Simulation summary

compound, case, functional, remark, longest edge of the pseudocubic cell [Å]
tetragonal P42/nmc HfO2 with Ca substituting 6.25% of the cation sites and charge-compensating vacancies on 3.12% of the O sites, "coherent with the (001) plane of the polar phase at -2% biaxial strain, in its own most stable orientation, one SQS supercell (Hf30Ca2O62)", r2SCAN meta-GGA, "not checked against measurements; the tetragonal cell is distorted, and is tetragonal only on average", 5.155